crystal & system & method & remark & core-level Hf 4f7/2 binding-energy shift (relative to the substrate's own line) [eV] \\
\hline
bare monoclinic-phase HfO₂ (001) substrate & surface Hf atom (bonded to 5 O, and to Cl of the adsorbate; 0.7 Å below the adsorbate-free surface's top heavy atom) beside reacted TaCl5 (split into Cl4Ta (on Hf and O) and Cl (on Hf)), adsorbate coverage of 0.95 per nm² & PBEsol ΔSCF on r2SCAN+rVV10 geometries & its lab check passed, but had no case like this; the surface is metastable, as it has a lower form; other products may be lower; less sure for a transition metal in a compound & 0.19 \\